1. Ni2Sc6Si (No. 189): r2SCAN meta-GGA (remark: the crystal is unstable) exothermicity of the H2 uptake reaction 5.13 eV per molecule
2. ZnRu3Zr8 (No. 89): r2SCAN meta-GGA (remark: the crystal is unstable) exothermicity of the H2 uptake reaction 2.49 eV per molecule
3. RuNi2Sc6 (No. 71): r2SCAN meta-GGA (remark: the crystal is unstable) exothermicity of the H2 uptake reaction 2.26 eV per molecule
4. In2ZnY3 (No. 123): r2SCAN meta-GGA (remark: the crystal is unstable) exothermicity of the H2 uptake reaction 2.32 eV per molecule